Simulation summary

Sr₆AlIr₂O₁₂ (C2/m) / r2SCAN / volume 13.4 Å³/atom
GeSi₂As₃ (C2/m), p-type carriers / HSE06+SOC / Seebeck coefficient at 600 K (doping 1e+18 per cm³) 588 μV/K / Seebeck coefficient at 600 K (doping 1e+19 per cm³) 390 μV/K / Seebeck coefficient at 600 K (doping 1e+20 per cm³) 192 μV/K / Seebeck coefficient at 600 K (doping 1e+21 per cm³) 33 μV/K
pyrochlore Bi2Sn2O7 (Fd-3m), electrons / HSE06+SOC / highest power factor over relaxation time (with a coefficient of at least 100 microvolt per K, 300 K) 2.8 ×10¹⁰ W/(m K² s) / highest power factor over relaxation time (with a coefficient of at least 100 microvolt per K, 600 K) 12 ×10¹⁰ W/(m K² s)
K2IrCl5·H2O (Pnma) / r2SCAN / isochoric specific heat at 298 K 0.473 J/(g K)
half-Heusler YPtSb, at 300 K / r2SCAN / frequency below which heat is carried (50%) 43 cm-1 / frequency below which heat is carried (90%) 126 cm-1
BaZnCr2O8 (R-3) / r2SCAN / mean on site force constant (Ba) 65 N/m / mean on site force constant (Zn) 120 N/m / mean on site force constant (Cr) 1001 N/m / mean on site force constant (O) 266 N/m
YCrOTe2 (C2/m), at 300 K / r2SCAN / median speed (heat carriers along the best direction) 1.6 km/s / median lifetime (heat carriers along the best direction) 9.9 ps
SrCaYBiO₆ (P1̄), p-type carriers / r2SCAN+SOC / Seebeck coefficient at 900 K (doping 1e+18 per cm³) 875 μV/K / Seebeck coefficient at 900 K (doping 1e+19 per cm³) 676 μV/K / Seebeck coefficient at 900 K (doping 1e+20 per cm³) 478 μV/K / Seebeck coefficient at 900 K (doping 1e+21 per cm³) 282 μV/K
SrBiCuSe₃ (P2₁/m), at 300 K / r2SCAN+rVV10 / lattice thermal conductivity (a) 0.91 W/(m K) / lattice thermal conductivity (b) 1.5 W/(m K) / lattice thermal conductivity (c) 0.74 W/(m K)
CaTi₂O₅ (Pmmn) / r2SCAN / volume 12.8 Å³/atom
CeYAsO₂ (I4mm) / r2SCAN / energy above hull 55 meV/atom / cohesive energy 6.31 eV/atom / density 6.26 g/cm³
ScCrN2 (R-3m), at 300 K / r2SCAN / cubic forces at classical thermal displacements percent of harmonic 11 / four phonon percent of heat carrying phonons scattering 4 / tunnelling percent of conductivity 0.00
Lu₂WO₆ (P2/c), p-type carriers / r2SCAN+SOC (remark: The holes are so heavy that they may hop rather than move in bands, which the calculation assumes) / Seebeck coefficient at 600 K (doping 1e+18 per cm³) 845 μV/K / Seebeck coefficient at 600 K (doping 1e+19 per cm³) 646 μV/K / Seebeck coefficient at 600 K (doping 1e+20 per cm³) 448 μV/K / Seebeck coefficient at 600 K (doping 1e+21 per cm³) 248 μV/K
GaPO₃Se (P1) / r2SCAN / mean longitudinal polar phonon 60 meV
Sr2VN3 (Cmce) / r2SCAN+SOC / undoped Seebeck coefficient with scattering by density of states (900 K) -665 μV/K
ZrSn₂Se₄ (Pbam), electrons as charge carriers / r2SCAN+SOC (remark: The undoped crystal's own electrons and holes change the coefficient by 10 μV/K or more up to 10¹⁸ per cm³ at 600 K and up to 10¹⁹ at 900 K, and the second set's often at heavier doping and lower temperature too. Those values hang on the gap, and on giving electrons and holes the same relaxation time. r2SCAN usually makes a gap too narrow. HSE06 gives these bands a gap of 0.99 eV) / Seebeck coefficient at 300 K (doping 1e+18 per cm³) -608 μV/K / Seebeck coefficient at 300 K (doping 1e+19 per cm³) -410 μV/K / Seebeck coefficient at 300 K (doping 1e+20 per cm³) -218 μV/K / Seebeck coefficient at 300 K (doping 1e+21 per cm³) -36 μV/K